Computed values

Calculations on W2Mo2Se3Te5 [P3m1] (+1% uniaxial strain along [0001]) with DFT-LDA yield a hole effective mass (harmonic mean over directions) of 0.735 m_e.
With HSE06 hybrid DFT, we obtain for ordered Ge0.25Si0.75 [#42] (-1.5% uniaxial strain along [001], other dimensions held) a theoretical bandgap energy of 0.61 eV.
Calculations on Cd4S3Se [Pmm2] with GGA-PBE yield a largest Cd–ligand distance in the first coordination shell of 2.668 Å.
With GFN1-xTB (tight binding), we obtain for 2H-tungsten disulfide [#194] (remark: doubtful: it relaxed to a cell whose proportions differ from the given one's by over 8%) a bulk modulus of 63 GPa. In the lab, it shows a bulk modulus of 61 GPa.